Relaxed structures from a DFT study of interstitial O near the interface of amorphous HfO2 on amorphous InGaZnO4

They can include metastable forms and reference structures, such as a clean host or a free molecule. Learned potentials proposed many of the starting structures, and made any amorphous part.

A periodic cell (Ga20Hf40In20O161Zn20, charge +1, net moment 1 μB), relaxed in r2SCAN:
261
Lattice="11 0 0 0 11 0 0 0 26.3517" pbc="T T T"
O 7.88 1.026 0.053
O 6.074 8.388 0.104
In 1.721 9.283 0.272
O 4.401 5.713 0.447
O 5.161 0.081 0.487
Ga 0.876 4.327 0.727
O 3.456 8.258 0.685
In 9.522 2.167 0.902
O 10.377 5.583 0.893
Zn 5.233 2.028 1.01
O 0.209 7.948 1.129
O 7.634 9.775 1.527
Zn 6.984 7.498 1.612
O 7.186 5.425 1.696
In 4.844 9.562 1.849
In 1.878 1.032 1.932
In 9.696 9.557 1.876
O 0.736 10.287 1.863
O 0.751 2.836 1.992
O 1.852 5.361 1.987
Zn 7.27 0.593 2.071
O 3.657 2.146 2.204
Ga 8.998 5.509 2.248
In 3.648 6.591 2.236
O 6.635 2.423 2.346
O 8.793 7.457 2.312
Ga 0.658 6.758 2.485
O 9.258 0.852 2.648
O 9.224 3.659 2.653
O 5.37 7.746 2.799
Zn 2.952 3.763 2.916
Zn 6.197 4.208 2.917
O 3.197 10.436 2.851
O 1.988 7.825 3.132
O 5.848 10.862 3.401
O 4.506 4.877 3.47
O 10.461 5.926 3.65
Ga 1.603 9.609 3.596
Zn 4.226 0.932 3.726
In 0.102 3.84 3.801
Zn 8.143 2.449 3.858
O 10.338 9.294 3.94
O 1.221 0.624 4.104
O 7.663 5.996 4.538
In 9.126 7.606 4.53
In 10.188 0.385 4.604
O 1.992 4.003 4.596
In 5.791 7.199 4.779
Ga 6.835 10.389 4.853
O 6.76 3.282 5.022
O 3.672 6.822 4.954
O 7.297 8.664 4.994
O 8.162 0.695 5.23
O 10.19 2.64 5.206
O 3.732 1.738 5.396
O 2.054 9.432 5.451
In 3.645 4.809 5.567
Ga 7.26 4.815 5.893
In 2.014 0.633 6.101
Zn 5.42 2.172 6.069
Ga 2.993 8.01 6.136
O 5.965 0.096 6.335
O 5.635 5.604 6.329
O 9.917 7.528 6.483
O 10.955 10.756 6.502
O 4.757 8.47 6.716
Zn 0.387 8.811 6.776
Ga 10.626 3.066 6.95
Ga 7.728 0.992 7.089
O 0.069 4.778 7.438
O 8.331 4.901 7.396
O 1.821 7.44 7.417
Ga 4.869 10.145 7.476
O 0.992 1.936 7.615
O 3.273 4.499 7.592
Ga 9.756 6.107 7.59
O 6.453 2.263 7.702
Zn 5.545 6.962 7.739
O 3.135 10.728 7.711
O 9.182 2.179 7.769
Zn 1.736 5.617 8.101
O 8.447 10.606 8.069
In 10.389 0.404 8.445
O 7.19 7.269 8.691
O 0.583 9.549 8.834
In 7.789 3.475 8.923
O 5.735 10.412 9.054
Zn 2.012 2.282 9.174
Ga 4.187 4.533 9.276
O 4.504 6.439 9.271
O 10.241 6.685 9.333
In 7.552 9.194 9.253
Ga 2.366 9.998 9.257
Zn 5.492 1.395 9.443
O 3.926 2.675 9.56
O 6.087 4.475 10.037
O 3.634 8.9 9.996
O 2.394 5.394 10.125
Ga 10.884 8.344 10.064
O 2.147 0.47 10.288
O 7.165 1.965 10.273
O 10.086 0.948 10.411
Ga 3.144 7.141 10.547
O 8.997 3.979 10.594
In 6.321 6.596 10.557
O 9.262 9.05 10.598
Ga 9.614 5.702 10.779
O 1.335 2.759 10.961
O 1.381 7.907 11.062
O 6.485 8.774 11.097
Ga 4.913 9.844 11.088
O 5.06 0.668 11.319
In 8.299 0.655 11.349
Zn 0.639 0.61 11.557
In 3.387 1.835 11.573
O 8.168 6.439 11.63
Zn 6.76 3.355 11.703
Ga 1.696 4.414 11.65
O 10.981 5.217 11.907
O 4.543 6.74 11.893
O 3.485 3.908 12.168
In 9.857 3.233 12.436
In 8.555 8.452 12.536
O 0.275 9.953 12.561
O 4.211 9.399 12.764
O 7.908 2.171 12.885
Ga 4.46 5.219 12.896
Ga 1.042 8.324 12.943
O 8.079 10.512 13.022
O 10.745 1.549 13.196
O 6.196 4.536 13.186
O 2.624 1.002 13.315
O 10.37 7.491 13.35
O 2.001 6.687 13.418
Zn 5.501 8.238 13.461
O 1.138 3.911 13.59
Zn 7.766 5.813 13.718
O 7.206 7.637 13.857
Zn 10.237 10.705 13.938
O 9.354 4.596 13.99
Hf 0.199 5.737 14.11
Zn 3.25 10.305 14.114
Hf 1.403 2.107 14.439
Hf 7.409 0.976 14.605
O 4.243 5.497 14.732
O 1.838 8.847 14.722
O 5.641 2.264 15.06
Hf 2.973 7.132 15.247
O 4.711 8.2 15.318
Hf 5.676 4.242 15.391
O 8.94 10.873 15.393
O 0.65 0.307 15.507
O 8.406 2.359 15.717
O 6.07 10.821 15.69
O 2.862 2.602 15.816
O 7.322 5.28 15.754
O 1.606 5.681 15.781
O 0.076 2.774 15.926
O 10.16 6.021 15.9
O 3.328 10.709 16.026
Hf 9.212 4.243 16.186
Hf 4.496 1.236 16.477
Hf 9.982 1.138 16.568
Hf 5.846 9.041 16.739
Hf 1.326 9.737 16.691
O 7.537 8.025 16.896
O 2.427 7.862 17.123
O 10.819 8.274 17.111
O 5.405 4.308 17.343
Hf 1.751 3.345 17.445
Hf 0.572 6.399 17.423
O 10.863 4.326 17.616
O 10.496 10.614 17.826
Hf 6.909 6.176 17.916
O 5.154 7.37 17.901
O 5.87 1.467 17.985
O 8.335 4.597 17.96
Hf 9.081 8.782 18.125
O 3.479 2.215 18.201
O 9.35 1.974 18.311
O 2.266 10.263 18.342
O 2.054 5.182 18.412
O 5.107 9.915 18.478
O 7.958 10.403 18.54
O 1.041 2.024 18.696
Hf 5.234 3.131 19.043
Hf 3.559 8.495 18.982
O 8.212 7.157 19.129
Hf 9.864 3.771 19.31
O 10.641 6.089 19.331
Hf 6.332 0.229 19.744
Hf 9.7 0.42 19.656
Hf 2.568 0.833 19.673
O 5.937 5.351 19.656
O 1.707 7.748 19.691
O 10.011 8.977 19.948
O 3.607 4.468 19.987
O 6.852 2.47 20.133
O 4.559 1.246 20.343
Hf 1.494 5.718 20.343
O 8.621 4.755 20.522
O 0.558 0.186 20.623
O 3.006 9.917 20.607
O 0.451 4.04 20.731
O 4.283 7.617 20.651
O 9.715 2.202 20.785
O 8.125 0.156 20.915
O 4.503 3.783 20.937
Hf 9.306 6.649 20.905
Hf 0.829 9.103 21.031
O 2.337 2.068 21.368
O 5.995 9.915 21.424
Hf 7.535 3.497 21.725
Hf 4.635 5.819 21.683
O 0.195 7.021 21.737
O 7.935 7.798 21.825
Hf 0.424 2.232 21.869
O 2.558 5.946 22.04
O 6.517 5.196 22.222
Hf 4.188 9.213 22.243
Hf 4.121 2.213 22.433
Hf 7.929 9.748 22.379
O 2.097 8.69 22.606
O 10.088 9.538 22.555
O 8.981 5.62 22.849
O 4.035 0.185 22.866
O 6.152 2.393 22.862
O 5.09 7.357 23.069
O 4.101 4.242 23.249
O 8.679 2.89 23.279
O 0.636 0.793 23.446
O 0.398 3.366 23.527
Hf 7.283 6.695 23.542
Hf 1.516 6.972 23.479
O 8.514 0.079 24.007
O 7.263 8.725 24.09
O 3.268 2.043 24.345
Hf 9.69 4.396 24.361
Hf 10.407 10.398 24.367
O 3.978 9.219 24.507
O 6.111 0.284 24.583
Hf 7.292 1.98 24.604
O 0.093 5.999 24.61
O 2.955 6.338 24.717
Hf 4.117 0.17 24.937
O 5.905 5.818 24.864
O 0.617 8.605 24.892
Hf 1.189 2.032 25.019
Hf 3.997 4.339 25.208
O 8.493 6.307 25.25
Hf 4.594 7.393 25.349
O 8.246 3.576 25.647
O 5.575 3.049 25.727
Hf 7.291 9.997 25.78
O 10.777 0.791 25.909
O 10.748 3.328 25.931
Hf 10.151 7.25 25.879
O 9.303 9.224 25.894
O 2.261 3.662 26.017
O 2.364 0.34 26.139
Zn 6.867 4.83 26.246

A periodic cell (Ga20Hf40In20O161Zn20, charge +1, net moment 1 μB), relaxed in r2SCAN:
261
Lattice="11 0 0 0 11 0 0 0 26.3517" pbc="T T T"
O 7.872 1.069 0.042
O 6.076 8.423 0.131
In 1.727 9.304 0.261
O 5.158 0.095 0.466
O 4.393 5.732 0.542
Ga 0.885 4.337 0.733
O 3.455 8.268 0.696
In 9.534 2.187 0.895
O 10.397 5.615 0.926
Zn 5.247 2.027 1.019
O 0.214 7.978 1.12
O 7.653 9.808 1.516
O 7.204 5.474 1.729
Zn 7.008 7.564 1.65
In 4.844 9.588 1.844
O 0.744 10.31 1.85
In 1.883 1.051 1.934
In 9.711 9.584 1.873
O 0.755 2.852 1.993
O 1.864 5.377 1.986
Zn 7.293 0.62 2.076
O 3.664 2.157 2.202
O 6.649 2.446 2.339
Ga 9.009 5.541 2.293
In 3.638 6.636 2.34
O 8.817 7.498 2.341
Ga 0.646 6.762 2.46
O 9.274 0.869 2.64
O 9.232 3.68 2.658
O 5.384 7.786 2.821
Zn 2.959 3.774 2.914
Zn 6.204 4.227 2.904
O 3.194 10.447 2.851
O 1.958 7.84 3.138
O 5.854 10.887 3.386
O 4.514 4.875 3.475
Ga 1.582 9.629 3.597
Zn 4.222 0.939 3.732
O 10.471 5.943 3.665
In 0.112 3.856 3.808
Zn 8.154 2.479 3.868
O 10.372 9.325 3.938
O 1.226 0.648 4.101
In 9.155 7.639 4.547
In 10.194 0.411 4.609
O 2.002 4.024 4.592
O 7.689 6.026 4.55
In 5.822 7.237 4.8
Ga 6.843 10.418 4.839
O 3.686 6.836 4.907
O 6.761 3.306 5.018
O 7.328 8.701 4.988
O 8.166 0.721 5.222
O 10.189 2.656 5.206
O 3.735 1.754 5.396
O 2.064 9.45 5.441
In 3.665 4.821 5.56
Ga 7.27 4.834 5.893
In 2.021 0.644 6.103
Zn 5.424 2.187 6.068
Ga 3 8.016 6.101
O 5.963 0.109 6.318
O 5.643 5.631 6.318
O 9.928 7.544 6.496
O 10.964 10.764 6.5
O 4.769 8.472 6.684
Zn 0.405 8.819 6.788
Ga 10.625 3.075 6.955
Ga 7.732 0.995 7.089
O 0.076 4.788 7.426
O 8.341 4.901 7.393
O 1.842 7.436 7.387
Ga 4.874 10.146 7.458
O 0.994 1.945 7.607
O 3.29 4.503 7.576
Ga 9.76 6.113 7.593
O 6.458 2.266 7.696
Zn 5.538 6.971 7.744
O 3.139 10.722 7.703
O 9.186 2.179 7.768
Zn 1.747 5.618 8.091
O 8.452 10.601 8.054
In 10.391 0.404 8.445
O 7.192 7.267 8.681
O 0.586 9.541 8.827
In 7.787 3.475 8.925
O 5.744 10.409 9.031
Zn 2.009 2.28 9.17
In 7.554 9.191 9.246
Ga 4.192 4.525 9.269
O 4.502 6.436 9.265
O 10.245 6.687 9.332
Ga 2.371 9.992 9.251
Zn 5.491 1.386 9.434
O 3.924 2.666 9.545
O 6.085 4.468 10.017
O 3.639 8.895 9.987
O 2.393 5.387 10.106
Ga 10.881 8.346 10.068
O 2.139 0.464 10.277
O 7.166 1.954 10.269
O 10.081 0.937 10.412
Ga 3.143 7.135 10.541
O 9.017 3.968 10.574
In 6.322 6.588 10.551
O 9.256 9.046 10.596
Ga 9.62 5.693 10.774
O 1.324 2.751 10.949
O 1.384 7.904 11.051
O 6.481 8.766 11.084
Ga 4.911 9.831 11.093
O 5.055 0.657 11.301
In 8.294 0.633 11.351
Zn 0.638 0.593 11.556
In 3.382 1.823 11.563
Ga 1.694 4.406 11.636
O 8.168 6.425 11.616
Zn 6.741 3.319 11.703
O 10.988 5.211 11.896
O 4.538 6.733 11.881
O 3.482 3.899 12.136
In 9.859 3.209 12.417
In 8.553 8.433 12.541
O 0.263 9.933 12.546
O 4.213 9.39 12.765
O 7.912 2.149 12.88
Ga 4.45 5.209 12.879
Ga 1.038 8.307 12.936
O 8.063 10.489 13.023
O 10.753 1.533 13.191
O 6.172 4.508 13.151
O 2.625 0.978 13.3
O 10.367 7.475 13.341
O 1.997 6.673 13.403
Zn 5.494 8.213 13.458
O 1.149 3.894 13.575
Zn 7.748 5.772 13.703
O 7.198 7.603 13.844
Zn 10.247 10.69 13.939
O 9.364 4.57 13.966
Hf 0.188 5.713 14.1
Zn 3.258 10.293 14.126
Hf 1.415 2.096 14.428
Hf 7.414 0.954 14.609
O 4.228 5.486 14.709
O 1.827 8.832 14.713
O 5.647 2.237 15.059
Hf 2.962 7.112 15.233
O 4.7 8.18 15.303
Hf 5.646 4.216 15.385
O 8.951 10.858 15.39
O 0.647 0.278 15.498
O 8.428 2.334 15.712
O 7.318 5.183 15.679
O 6.08 10.811 15.713
O 2.878 2.592 15.805
O 1.589 5.666 15.763
O 0.113 2.744 15.927
O 10.142 6.001 15.885
O 3.325 10.698 16.032
Hf 9.153 4.247 16.182
Hf 4.511 1.215 16.494
Hf 9.992 1.13 16.566
Hf 5.845 9.005 16.735
Hf 1.296 9.702 16.674
O 7.529 8.031 16.935
O 2.402 7.844 17.108
O 10.795 8.246 17.121
O 5.374 4.275 17.333
Hf 1.731 3.309 17.422
Hf 0.547 6.364 17.409
O 10.834 4.303 17.6
O 10.47 10.588 17.835
O 5.095 7.4 17.908
O 5.859 1.496 18.02
O 8.297 4.598 17.974
Hf 6.777 6.093 18.145
Hf 9.052 8.739 18.142
O 3.452 2.184 18.201
O 9.328 1.977 18.3
O 2.235 10.223 18.331
O 2.034 5.151 18.369
O 5.095 9.941 18.463
O 7.966 10.388 18.583
O 1.007 1.972 18.665
Hf 3.541 8.501 18.933
Hf 5.177 3.186 19.077
O 8.172 7.148 19.189
Hf 9.848 3.795 19.307
O 10.654 6.046 19.339
Hf 9.676 0.439 19.632
Hf 2.528 0.807 19.638
Hf 6.324 0.243 19.723
O 5.917 5.278 19.723
O 1.742 7.695 19.705
O 3.457 4.384 19.967
O 10.032 8.82 19.983
O 6.788 2.468 20.174
Hf 1.539 5.652 20.328
O 4.519 1.231 20.361
O 0.519 0.146 20.607
O 8.668 4.775 20.583
O 4.32 7.648 20.613
O 2.975 9.9 20.602
O 0.466 4.003 20.724
O 9.695 2.208 20.767
O 8.125 0.169 20.926
Hf 9.342 6.7 20.91
O 4.35 3.796 20.989
Hf 0.853 9.065 21.017
O 2.291 2.011 21.35
O 5.997 9.922 21.411
Hf 4.742 5.857 21.537
Hf 7.496 3.546 21.696
O 0.263 6.961 21.756
O 7.924 7.811 21.845
Hf 0.391 2.208 21.852
O 2.652 5.853 22.055
Hf 4.209 9.175 22.207
O 6.52 5.21 22.316
Hf 4.096 2.093 22.355
Hf 7.924 9.766 22.378
O 2.129 8.64 22.603
O 10.081 9.512 22.568
O 4.054 0.139 22.841
O 6.055 2.494 22.9
O 9.006 5.691 22.893
O 5.109 7.368 23.035
O 8.621 2.922 23.261
O 4.208 4.359 23.296
O 0.619 0.79 23.443
O 0.376 3.36 23.509
Hf 1.558 6.928 23.462
Hf 7.282 6.731 23.551
O 8.511 0.079 24.011
O 7.226 8.758 24.103
O 3.216 2.014 24.25
Hf 9.706 4.4 24.327
Hf 10.4 10.393 24.36
O 3.983 9.235 24.515
O 6.104 0.332 24.568
Hf 7.242 2.047 24.618
O 0.124 5.993 24.624
O 2.999 6.316 24.746
Hf 4.11 0.194 24.921
O 5.901 5.877 24.931
O 0.637 8.605 24.885
Hf 1.19 2.032 25.003
O 8.487 6.342 25.295
Hf 4.037 4.44 25.391
Hf 4.603 7.46 25.365
O 8.258 3.611 25.642
O 5.544 3.054 25.724
Hf 7.297 10.038 25.77
O 10.777 0.808 25.905
O 10.767 3.357 25.925
Hf 10.177 7.266 25.873
O 9.307 9.232 25.886
O 2.299 3.659 26.037
O 2.37 0.366 26.131
Zn 7.033 4.993 26.24

A periodic cell (Ga20Hf40In20O161Zn20, charge -1, net moment 1 μB), relaxed in r2SCAN:
261
Lattice="11 0 0 0 11 0 0 0 26.3517" pbc="T T T"
O 7.969 1.025 0.067
O 6.111 8.449 0.093
In 1.75 9.329 0.259
O 4.427 5.796 0.469
O 5.168 0.184 0.575
Ga 0.884 4.358 0.744
O 3.478 8.301 0.717
In 9.585 2.179 0.907
O 10.424 5.634 0.942
Zn 5.245 2.117 1.061
O 0.221 7.996 1.127
O 7.675 9.786 1.531
O 7.216 5.45 1.637
Zn 7.009 7.518 1.584
In 4.868 9.605 1.861
In 9.73 9.585 1.866
O 0.767 10.317 1.874
Zn 7.289 0.624 2.029
In 1.903 1.066 1.962
O 0.755 2.865 2.015
O 1.877 5.394 1.998
O 3.667 2.186 2.26
Ga 9.006 5.536 2.251
In 3.652 6.648 2.264
O 8.804 7.475 2.336
O 6.661 2.455 2.392
Ga 0.651 6.778 2.47
O 9.277 0.876 2.655
O 9.233 3.692 2.664
O 5.404 7.78 2.791
Zn 2.956 3.814 2.923
Zn 6.21 4.267 2.854
O 3.216 10.455 2.889
O 1.974 7.847 3.144
O 5.876 10.894 3.396
O 4.531 4.916 3.465
Ga 1.603 9.635 3.599
O 10.475 5.956 3.672
Zn 4.249 0.95 3.752
In 0.104 3.874 3.819
Zn 8.132 2.482 3.865
O 10.354 9.323 3.939
O 1.223 0.665 4.112
O 7.666 6.015 4.532
In 9.137 7.633 4.525
In 10.185 0.418 4.595
O 1.999 4.054 4.603
In 5.812 7.234 4.771
O 3.69 6.867 4.927
Ga 6.85 10.421 4.853
O 7.312 8.694 5.002
O 6.76 3.298 5.056
O 8.162 0.728 5.234
O 10.183 2.67 5.211
O 3.72 1.764 5.409
O 2.051 9.466 5.453
In 3.658 4.854 5.561
Ga 7.253 4.841 5.894
In 2.003 0.669 6.111
Zn 5.402 2.214 6.079
Ga 2.996 8.041 6.119
O 5.946 0.131 6.313
O 5.632 5.647 6.319
O 9.91 7.554 6.478
O 10.95 10.777 6.485
O 4.747 8.519 6.705
Zn 0.391 8.829 6.77
Ga 10.594 3.092 6.962
Ga 7.694 1.024 7.093
O 0.049 4.806 7.421
O 8.314 4.925 7.4
O 1.815 7.445 7.375
Ga 4.851 10.193 7.472
O 0.967 1.967 7.615
O 3.265 4.518 7.57
Ga 9.733 6.134 7.586
O 6.418 2.287 7.716
Zn 5.53 7.005 7.729
O 3.112 10.76 7.724
O 9.147 2.206 7.768
O 8.419 10.611 8.027
Zn 1.72 5.634 8.089
In 10.36 0.409 8.411
O 7.167 7.308 8.675
O 0.573 9.566 8.809
In 7.742 3.501 8.938
O 5.719 10.476 9.037
Zn 1.95 2.335 9.2
O 4.449 6.49 9.228
Ga 4.155 4.573 9.267
O 10.208 6.709 9.318
In 7.503 9.239 9.253
Ga 2.344 10.047 9.282
Zn 5.417 1.43 9.483
O 3.867 2.727 9.594
O 6.041 4.521 10.008
Ga 10.842 8.376 10.04
O 2.356 5.426 10.093
O 3.6 8.961 10.051
O 2.076 0.524 10.292
O 7.105 1.996 10.287
O 10.061 0.941 10.357
In 6.259 6.643 10.547
Ga 3.101 7.173 10.534
O 8.985 3.99 10.579
O 9.221 9.07 10.57
Ga 9.56 5.723 10.76
O 1.262 2.843 10.957
O 1.341 7.942 11.015
O 6.422 8.782 11.058
Ga 4.883 9.866 11.17
O 4.933 0.704 11.322
In 8.312 0.716 11.354
Zn 0.585 0.601 11.562
In 3.282 1.901 11.635
O 8.117 6.476 11.59
Zn 6.701 3.365 11.719
Ga 1.634 4.498 11.652
O 4.482 6.768 11.84
O 10.93 5.293 11.895
O 3.376 3.968 12.222
In 9.86 3.262 12.46
In 8.53 8.486 12.519
O 0.184 9.91 12.516
O 7.881 2.203 12.873
Ga 4.367 5.303 12.902
Ga 1.018 8.307 12.918
O 4.257 9.473 12.878
O 7.785 10.491 12.888
O 10.657 1.486 13.092
O 6.096 4.559 13.149
O 1.99 6.68 13.305
O 2.465 1.074 13.354
O 10.32 7.526 13.38
O 0.944 3.903 13.613
Zn 7.642 5.799 13.65
Zn 5.577 8.434 13.689
O 9.189 4.631 13.94
O 7.225 7.63 13.854
Zn 10.273 10.686 13.968
Hf 0.121 5.774 14.111
Zn 3.177 10.408 14.139
Hf 7.212 0.908 14.484
Hf 1.225 2.122 14.57
O 1.844 8.887 14.648
O 4.178 5.506 14.742
O 5.428 2.148 14.769
Hf 3.009 7.239 15.205
O 8.789 10.798 15.228
Hf 5.486 4.083 15.355
O 0.49 0.303 15.533
O 4.802 8.213 15.458
O 10.509 2.675 15.615
O 1.493 5.961 15.647
O 5.961 10.777 15.67
O 8.011 2.231 15.799
O 7.116 5.08 15.913
O 10.049 5.831 15.919
O 2.52 2.617 15.982
Hf 9.069 4.074 16.083
O 3.153 10.798 16.055
Hf 9.704 1.053 16.508
Hf 4.506 1.227 16.477
Hf 1.365 9.749 16.731
O 7.758 7.884 16.777
Hf 6.08 9.061 16.912
O 4.772 3.497 17.052
O 2.624 7.996 17.081
O 10.896 8.177 17.082
Hf 0.465 6.217 17.392
O 0.111 4.058 17.598
O 10.381 10.544 17.736
Hf 7.166 6.173 17.846
Hf 2.078 3.276 17.885
O 5.438 7.308 17.95
O 5.879 1.304 17.986
O 8.567 4.56 17.977
O 2.172 5.418 18.106
Hf 9.17 8.745 18.078
O 3.425 1.655 18.21
O 7.598 10.066 18.183
O 9.385 1.873 18.326
O 4.987 9.786 18.499
O 2.064 10.113 18.516
Hf 3.641 8.224 18.914
O 1.024 1.869 18.98
O 6.25 4.746 19.011
Hf 5.08 2.94 19.136
O 8.424 7.116 19.138
Hf 10.044 3.636 19.323
O 10.804 5.922 19.381
O 3.206 3.837 19.529
Hf 6.446 0.166 19.646
Hf 10.116 0.375 19.661
O 1.766 7.638 19.696
Hf 2.676 0.617 19.791
O 10.198 9.101 19.855
O 6.955 2.223 20.081
Hf 1.885 5.567 20.151
O 4.063 6.632 20.213
O 4.648 1.175 20.41
O 8.78 4.586 20.613
O 3.268 9.644 20.611
O 8.333 10.932 20.601
O 0.649 3.995 20.717
O 0.802 0.069 20.822
O 9.931 2.069 20.8
Hf 9.44 6.497 20.93
Hf 0.952 8.96 20.995
O 5.147 3.729 21.123
O 6.097 9.9 21.428
O 2.5 1.978 21.465
Hf 7.285 3.516 21.573
O 0.205 7.13 21.798
O 8.1 7.815 21.77
Hf 0.602 2.247 21.861
Hf 4.636 5.675 21.9
O 2.513 5.742 22.098
O 6.652 5.403 22.188
Hf 8.068 9.749 22.265
Hf 4.266 2.274 22.421
Hf 4.287 9.344 22.371
O 2.234 8.628 22.636
O 10.154 9.58 22.559
O 4.152 0.239 22.943
O 9.126 5.756 22.91
O 6.26 2.302 22.975
O 5.067 7.457 22.958
O 8.671 3.032 23.126
O 4.156 4.213 23.325
Hf 1.56 6.914 23.423
O 0.762 0.796 23.507
O 0.461 3.358 23.545
Hf 7.401 6.777 23.522
O 8.612 0.179 23.931
O 7.346 8.799 24.031
Hf 9.753 4.367 24.274
Hf 10.502 10.417 24.335
O 3.35 2.086 24.415
Hf 7.51 1.923 24.514
O 4.023 9.302 24.6
O 6.195 0.302 24.672
O 0.174 5.989 24.653
O 3.027 6.348 24.707
O 5.95 5.937 24.83
O 0.668 8.639 24.891
Hf 4.2 0.269 25.02
Hf 1.257 2.047 25.053
Hf 4.009 4.38 25.297
O 8.523 6.361 25.293
Hf 4.614 7.443 25.364
O 8.319 3.56 25.579
Hf 7.372 9.998 25.77
O 10.829 0.817 25.93
O 5.586 3.206 25.864
O 10.79 3.364 25.937
Hf 10.209 7.263 25.857
O 9.36 9.26 25.869
O 2.304 3.683 26.094
O 2.411 0.385 26.194
Zn 6.934 4.838 26.158
